Simulation summary

| Compound | Space group | Theory | Shear modulus (Hill average) [GPa] | Young's modulus (Hill average) [GPa] | Poisson's ratio (Hill average) | Vickers hardness (empirical estimate) [GPa] | Longitudinal speed of sound in a polycrystal [km/s] | Transverse speed of sound in a polycrystal [km/s] |
|---|---|---|---|---|---|---|---|---|
| Ga3PAs2 | Imm2 | GFN1-xTB (tight binding) | 30.80 | 79.00 | 0.282 | 4.651 | 4.698 | 2.587 |